compound	system	theory	remark	log10 of the binding constant at 25 °C
aqueous equilibrium [Sc(H2O)7]³⁺ + Cl⁻ ⇌ [ScCl(H2O)7]²⁺	-	ωB97M-V/C-PCM//B3LYP-D4 with no outer waters	the same calculation in ωB97M-V/SMD missed its lab check	10.4
displacement of 2 H2O from aqueous [La(H2O)9]³⁺ by one HO2⁻ anion to form [La(HO2)(H2O)7]²⁺	ligand, in any protonation state: peroxide	ωB97M-V/C-PCM//B3LYP-D4 with no outer waters	the same calculation in ωB97M-V/SMD missed its lab check	18.9